First-principles data

crystal & symmetry & system & method & remark & result \\
\hline
indium gallium oxide (amorphous, 1 In per 5 Ga) & - & Ga atom (bonded to 4 O at 1.87 to 1.90 Å), melt-quench model no. 4, without defects & HSE06 on r²SCAN geometries & such values missed their lab check; a learned potential made the glass & ⁷¹Ga NMR quadrupolar coupling parameter C_Q -17.7 MHz \\
bare RuO2(110) surface & - & etch step *Ru + *OH + HCl(g) → *Ru-Cl + H2O(g) (HCl turning OH into H2O; once the site has reacted with 1 HCl), in-plane supercell area: 1.18 nm2 & rev-vdW-DF2//r²SCAN+rVV10 & not checked against measurements; its electronic state is in doubt; r2SCAN+rVV10's magnetism here may be an artefact & ΔEr from isolated reactants to desorbed products 0.75 eV; energy of reaction at the most favorable site found, from isolated reactants to desorbed products -0.24 eV; ΔE from separated reactants to adsorbed products, prior to desorption -1.48 eV \\
amorphous Ta3N5 network & - & one H2 molecule & r²SCAN+rVV10 & not checked against measurements; a learned potential made the glass; for the intact gas, which may also react with the glass; may be too low, as a cell with no path isn't counted & energy barrier for permeation from the gas phase to the highest saddle point on the most favourable path through the glass, median across 2 simulation cells 1.76 eV; zero-point-corrected permeation barrier (maximum along the most favorable pathway through the glass, referenced to the isolated gas-phase species, median of 2 simulation cells) 1.94 eV; diffusion energy barrier ΔE_diff (top of the easiest pathway through the glass, with the lowest-energy site as zero), median value for 2 cells 1.76 eV; activation energy for diffusion with ZPE correction (peak of the most favourable route through the glass, measured from the lowest-energy site, median across 2 cells) 1.83 eV \\
gas-phase protolysis Si(CH3)3(N(CH3)2) + CH3CH2OH → Si(CH3)2(N(CH3)2)(OCH2CH3) + CH4 & - & - & PW6B95-D3(BJ)//ωB97X-D3(BJ) & - & 298 K reaction enthalpy -122.7 kJ mol⁻¹ \\
indium gallium oxide (amorphous, 3 In per 1 Ga) & - & In atom (bonded to 5 O and 1 H; to 6 O without the defect; 2.32 Å from the defect) at an O vacancy holding one H (charge +1; as H on metal; the missing O was bonded to 3 In and 1 Ga; nearest metals Ga at 1.8 Å, In at 2.2 Å, In at 2.3 Å, In at 2.8 Å and Ga at 3.4 Å) & r²SCAN & not checked against measurements; a learned potential made the glass; without the cell's charged background, about 0.2 eV higher per unit of positive charge; with the core hole its sign may differ & initial-state ΔBE(In 1s) vs. the In mean in the defect-free film 0.11 eV; initial-state chemical shift of the In 1s XPS binding energy from the same atom's defect-free value 0.34 eV \\
indium zinc oxide (amorphous, 5 In per 1 Zn) & - & nearest metal to an H on metal at an O vacancy holding one H (charge -1; with two electrons trapped on metals) & HSE06 on r²SCAN geometries & such values missed their lab check, which had only other elements; a learned potential made the glass; most sites may ionize in a larger cell; some sites aren't minima in HSE06; most sites are probably less stable than at charge +1 & mean absolute ¹¹⁵In NQCC (C_Q) for 11 sites occupied by In 311 MHz; ¹¹⁵In nuclear quadrupole coupling constant C_Q (absolute value, minimum over 11 indium sites) 160 MHz; magnitude of the ¹¹⁵In NQCC C_Q, highest of 11 In-occupied sites 448 MHz; site-to-site variation in the absolute ¹¹⁵In quadrupole coupling constant C_Q (1σ, 11 indium sites) 107 MHz; mean ¹¹⁵In abs(C_Q), 7 sites bonded to 4 O and 1 H 342 MHz; mean ¹¹⁵In abs(C_Q), 3 sites bonded to 5 O and 1 H 194 MHz \\
gas-phase addition MoO2(acac)2 + Si2H6 → MoO(SiH3O)(SiH3)(acac)2 & - & acac: acetylacetonate & ωB97X-D3(BJ) & a species has a lower, rearranged form & length of the broken Si–Si bond at the product geometry 5.59 Å; residual Mayer bond order of the cleaved Si-Si bond in the product 0.00; distance between the newly bonded Mo and Si atoms in the product 2.53 Å; Mo–Si Mayer bond order in the product (new bond) 0.85; distance between the newly bonded Si and O atoms in the product 1.61 Å; Si–O Mayer bond order in the product (new bond) 1.20 \\
α-Al2O3 & R-3c & La on Al's site next to interstitial O, charge -1, spin 1/2, about C1 symmetry, nucleus: O with 4 Al at 1.82 to 2.02 Å, 3.9 Å from the atom with the most spin & HSE06 & this charge is never the stable one & principal component of A(¹⁷O) with the smallest absolute value -11.4 MHz; intermediate-magnitude principal value of the ¹⁷O hyperfine tensor -11.4 MHz; ¹⁷O HFC principal value Aii (greatest in magnitude) -24.1 MHz; core-polarization contribution to the ¹⁷O isotropic hyperfine coupling constant 3.02 MHz \\